Crystal, Symmetry, System, Functional, Remark, E_form [eV]
HfZr4Nb2N7, Cm, "neutral Zr vacancy (site 4 of 4), 42-atom cell, from the pure elements", DFT-HSE06, doubtful: it includes the strain energy of another functional's geometry, 2.75